According to RPBE//rev-vdW-DF2, loss of one F atom from adsorbed SiH₃F to the surface, forming SiH₃* and F*, on Si-terminated MoSi₂(112) in the tetragonal phase (remark: not checked against measurements) has a reaction energy (each species adsorbed separately) of -1.16 eV.
At the transition-state theory on HSE06-D3(BJ)//r2SCAN+rVV10 level, the reaction O-[C3H9Si]* + ZnEt2 → O-ZnEt* + [C3H9Si]Et (ZnEt2 = diethylzinc) at a full inhibitor layer of (dimethylamino)trimethylsilane (bound by SiMe3(NMe2) + H* → SiC3H9* + C2H7N; 2.8 per nm²) on a-SiO₂ slab with 4.1 surface OH per nm² (1.45 nm² supercell, gas pressure 10 Pa) (remark: not checked against measurements; one patch of a glass that a learned potential made; the slab has a lower form; with estimated vibrations) shows a log10 of the net rate per site in s⁻¹, ignoring competing reactions (150 °C) of -20.2, a log10 of the net rate per site in s⁻¹, ignoring competing reactions (250 °C) of -16.7 and a log10 of the net rate per site in s⁻¹, ignoring competing reactions (350 °C) of -14.2.
At the harmonic transition-state theory on RPBE//rev-vdW-DF2 level, CH₃C(O)CHC(CH₂)O* dissociation to CH₃C(O)CHCCH₂* + O* on Si-terminated PtSi(011) (cell axes ordered b < a < c) (remark: the surface itself rearranges) shows a log10 of the backward rate constant in s⁻¹ (300 °C, per site at unit coverages) of 2.0.
At the r2SCAN meta-GGA level, the Al-C pair (Al on Cu's site and interstitial C) in Cu (space group Fm-3m) (108-site supercell, 1.98 Å apart, sharing 4 host neighbours, C beside 5 Cu) shows a change in the relaxation volume on pairing of 0.0 Å³, a largest displacement of a host atom of 0.14 Å, a Bader charge of Al of 1.92 e, a shortest Al-Cu distance of 2.46 Å, a displacement of Al off the lattice site of 0.16 Å and a Bader charge of C of -1.37 e.
At the r2SCAN on r2SCAN+rVV10 geometries level, a Cl atom (in Cl2MoO2; bonded to Mo; accepting an H bond from O; one of 2 alike) of reacted MoO2Cl2 (inserted into a surface Si-Si bond) on Si(100)-(2×1) with one OH and one H coadsorbed on each dimer in a non-alternating arrangement along the row (at a coverage of 0.85/nm²) (remark: other products may be lower) shows a Bader charge of Cl (ground state) of -0.54 e and a range of the initial-state Cl 2p3/2 shifts over the like atoms (highest less lowest) of 0.12 eV.
According to ωB97M-V//PBE0-D3(BJ), the gas-phase reaction Y(EtCp)3 + NH3 → Y(EtCp)2(NH2) + EtCpH (remark: not checked against measurements) has a reaction enthalpy at 298 K of 89.2 kJ/mol, a Gibbs energy of reaction at 298 K and 1 bar of 72 kJ/mol, a Gibbs energy of reaction at 500 K and 1 bar of 60 kJ/mol and a Gibbs energy of reaction at 700 K and 1 bar of 47 kJ/mol.
At the HSE06-D3(BJ)//r2SCAN+rVV10 level, the reaction Si-H* + Si2Cl6 → Si-Si(SiCl3)Cl2* + HCl (ligand exchange on a hydrogen-ended surface; SiCl3 = trichlorosilyl) on 4H-SiC(0001), with one H on each top Si atom (periodic cell with a 0.98 nm² cross section) (remark: on the hexagonally stacked one of this polytype's two terraces) shows a computed gap of the thin slab with its surface states (before the step) of 3.44 eV, a highest occupied level of the slab (before the step, relative to vacuum) of -6.52 eV, a lowest unoccupied level of the slab (before the step, relative to vacuum) of -3.08 eV, a computed gap of the thin slab with its surface states (at the transition state) of 3.01 eV, a computed gap of the thin slab with its surface states (after the step, with any gaseous product gone) of 3.41 eV and a highest occupied level of the slab (after the step, with any gaseous product gone, relative to vacuum) of -7.12 eV.
According to r2SCAN+rVV10, the reaction Si-N + H2 → Si-H + H-N of one molecule with one Si-N bond in Si-rich hydrogenated amorphous silicon nitride (a-SiN:H, 13 at.% H, Si₅₂N₅₆H₁₆ supercell) (bond selected as typical, Si–N distance 1.71 Å, first shell of 4 N for the attacked Si and 3 Si for the leaving N, Si–N–Si angles involving the bond 105°, 117°) (remark: barely checked against measurements; the glass is a bond-switching model; other bonds change too; probably about 0.2 eV too low, to judge by coupled cluster on molecules; the attacked bond doesn't fully break) has a transition-state energy (relative to the free gas and the empty glass) of 2.29 eV and an activation barrier (from the molecule's lowest state beside the bond) of 2.36 eV.
According to r2SCAN meta-GGA, an O atom (bonded to 2 Ga and 1 Zn; 2.83 Å from the defect) at an O vacancy (charge +2; the missing O was bonded to 3 Ga; nearest metals Ga at 2.0 Å, Ga at 2.1 Å, Ga at 2.2 Å, Zn at 2.7 Å and Zn at 3.1 Å) in amorphous oxide with a metal composition of In:Ga:Zn = 1:2:1 (remark: not checked against measurements; a learned potential made the glass; without the cell's charged background, about 0.2 eV higher per unit of positive charge; with the core hole its sign may differ) has an initial-state O 1s binding-energy shift (relative to its element's mean in the defect-free film) of -0.03 eV and an initial-state O 1s binding-energy shift (relative to the same atom without the defect) of -0.25 eV.
According to r2SCAN+rVV10//rev-vdW-DF2, atomic H adsorbed on Ru(0001) precovered with 3.9 CN per nm² (1.02 nm² cell) (remark: the same calculation in rev-vdW-DF2 missed its lab check on clean surfaces) has a formation energy (against H2(g)) of -0.58 eV and a change in adsorption energy from the clean surface (positive if weaker) of 0.15 eV.
According to r2SCAN meta-GGA, a Ge dangling bond (backed by three O) with added F near the interface of nitrided GeO2 on Ge(001) (at a depth of 5.1 Å in amorphous GeO₂ from interface 1) (remark: one site in one model; the site was built around H, so may be tight; a lower structure may be missing; not checked against measurements) has a binding energy (positive if bound) relative to interstitial F 5.2 Å into the amorphous GeO2 (Fermi level at the CBM of Ge) of 1.02 eV.
At the optB88-vdW//rev-vdW-DF2 level, the reaction Ir(EtCp)(chd)(g) + 13 HCOOH(g) → Ir(s) + 26 CO(g) + 43/2 H2(g) (chd: 1,3-cyclohexadiene) (remark: this method missed its lab check, putting depositions too far uphill) shows an electronic reaction energy of 29.46 eV, a reaction free energy with each gas at 1 bar (200 °C) of 1.55 eV, a reaction free energy with each gas at 1 bar (300 °C) of -3.10 eV and a reaction free energy with each gas at 1 bar (400 °C) of -7.78 eV.